| formula | symmetry | case | theory | energy relative to the unstrained cell [meV/atom] | uniaxial stress, positive in tension [GPa] |
|---|---|---|---|---|---|
| TiNi5 | Cmmm | -2% uniaxial strain along [001] | MACE-MPA-0 (machine-learned potential) | 2.016 | -2.771 |